Computed values

dimerized Si(100)-(2×1) with one terminal Si-H bond per dimer atom, etch step (*O)2(*SiH)SiF + HF(g) + H2O(g) → (*O)(*SiH)SiF2 + *OH + H2O(g) (HF breaking the Si-O back bond, with H2O as the proton's relay; O inserted in two of its back bonds), in-plane cell area of 1.18 nm² / HSE06-D3(BJ)//r²SCAN+rVV10 with a ωB97M-V cluster correction (remark: r2SCAN+rVV10 missed its lab check on barriers) / ΔE‡ relative to the adsorbed reactants 0.77 eV / E(TS) − E(separated reactants) 0.00 eV / reverse barrier from the adsorbed products 0.77 eV
methylated amorphous SiO₂ as a model for SiOCH, with 2.8 Si–CH₃ nm⁻² and 1.4 OH nm⁻², reaction MoOF4 → MoOF3* + F* (opening one of the surface's Si-O bonds), supercell area of 1.45 nm² / r²SCAN+rVV10 (remark: this method missed its lab check on barriers; a higher saddle may lie on the way; one patch of a glass that a learned potential made; the slab may have a lower form) / transition-state energy relative to the adsorbed state 1.05 eV / apparent barrier (transition state vs. separated reactants) 0.14 eV